crystal; symmetry; case; theory; remark; DOS within ~0.4 eV of EF [states/eV per atom]
Mg4La2PtPd; Amm2; -; DFT-HSE06; -; 0.461
MgIn2AlSn2; #72; -; DFT-r2SCAN; doubtful; 0.302
TaSn3Te4S2Se2; #6; -; DFT (LDA); -; 0.352
Ti6CN2O3; P-1; neutral N vacancy, 36-atom cell; DFT-PBEsol; doubtful: it relaxed to a cell whose proportions differ from the given one's by over 8%; 0.476